Q: What does DFT-r2SCAN give for LaV$_3$SiBi in P$\bar{6}$m2?
A: The formation energy is -0.20 eV per atom.

Q: What does r2SCAN+rVV10 give for Al2BiSb in I-42d?
A: The formation energy is -0.10 eV per atom.

Q: What does DFT-r2SCAN give for BaZn$_3$O$_4$ in C222$_1$?
A: The formation energy is -1.88 eV per atom.

Q: What does r2SCAN+rVV10 give for InGa$_3$Sb$_4$ in I$\bar{4}$2m?
A: The formation energy is -0.20 eV per atom.

Task: estimate the r2SCAN+rVV10 result for HfP$_2$Se$_6$ in C2.
Answer: formation energy -0.58 eV per atom

Task: estimate the r2SCAN+rVV10 result for MoMnSb$_2$ in Cm.
Answer: formation energy -0.07 eV per atom

Q: What does r2SCAN+rVV10 give for PdZrF$_8$ in C2/c?
A: The formation energy is -2.68 eV per atom.

Task: estimate the r2SCAN+rVV10 result for Ti2CO2 in Pmn21.
Answer: formation energy -2.38 eV per atom